Calculated properties

cubic gallium arsenide, Sn_{Ga}–V_{Ga} complex, charge 0, spin 1, about Cs symmetry by r²SCAN on HSE06 geometries (remark: probably depends on the cell's size) -> summed spin population Σρ(As) 1.73 electrons, summed spin population Σρ(Ga) 0.26 electrons, summed spin population Σρ(Sn) 0.01 electrons